DFT results

crystal  symmetry  system  functional  remark  result
ordered Sn0.5Si0.5O2  Cmmm  (001)-plane biaxial strain: -1%  rigid-ion Morse (force field)  without LO-TO splitting  highest zone-center phonon 961 cm-1
MnSbO3  R3m  (0001)-plane biaxial strain: -3%  GGA-PBEsol  -  magnetic moment 0.80 μB/atom
AgBiCl4  -  sheet, +4% uniaxial strain along a shortest lattice vector, other dimensions held  GGA-PBE  -  energy relative to the unstrained cell 6.423 meV/atom; uniaxial stress, positive in tension 0.967 N/m
CdCl2  Pbcn  -  GGA-PBEsol  -  energy relative to the Pnnm structure 3.25 meV/atom
BiSb  R3m  -  PET-OMAD-S (machine-learned potential)  -  volume 32.3 Å³/atom
ordered Zn0.75Hg0.25Se  Pm  -  PET-OMat-S+D3(BJ) (machine-learned potential)  -  volume 24.3 Å³/atom
Sc2HfO5  Cmc21  -  GGA-PBE  doubtful  hole mass (harmonic mean over directions) 1.232 m_e
Pb3ZrHf2O9  Amm2  -  WC  doubtful: it includes the strain energy of another functional's geometry  formation energy -2.55 eV/atom